Computed values

PBEsol run on B1 Ga3 P4 (space group #160) finished: frequency of the lowest Γ-point optical mode (negative values denote imaginary frequencies) = 67.87 cm-1
PET-OMAD-S (machine-learned potential) run on Ca1 Cu1 La1 Ni1 (space group #38), uniaxially strained by -4.5% along [001] (remark: doubtful: it relaxed to a cell whose proportions differ from the given one's by over 8%) finished: frequency of the lowest Γ-point optical mode (negative values denote imaginary frequencies) = 111.8 cm-1
PBEsol run on KAg3TiSe4 (space group P-43m) finished: frequency of the lowest Γ-point optical mode (negative values denote imaginary frequencies) = 37.74 cm-1, average high-frequency dielectric constant = 5.850, long-wavelength index of refraction (isotropic average) = 2.419, optical anisotropy Δn (ne − no) = 0.000
rVV10 run on C6 N4 (space group #14), at 1.5 gigapascals finished: frequency of the lowest Γ-point optical mode (negative values denote imaginary frequencies) = 50.78 cm-1
r2SCAN run on K2 Na2 O4 Sn1 (space group #12) finished: frequency of the lowest Γ-point optical mode (negative values denote imaginary frequencies) = 116.5 cm-1, average high-frequency dielectric constant = 3.147, long-wavelength index of refraction (isotropic average) = 1.774
HSE06 run on Ca1 O3 Sn1 (space group #148), uniaxially strained by -3% along [11-20] finished: frequency of the lowest Γ-point optical mode (negative values denote imaginary frequencies) = 158.2 cm-1
MACE-MPA-0 (machine-learned potential) run on Al4 N1 P2 Sb1 (space group #115), (110) plane strained biaxially by -0.8% finished: frequency of the lowest Γ-point optical mode (negative values denote imaginary frequencies) = 68.03 cm-1
HSE06 run on Li1 Y4 Zn1 (space group #123) finished: frequency of the lowest Γ-point optical mode (negative values denote imaginary frequencies) = 65.91 cm-1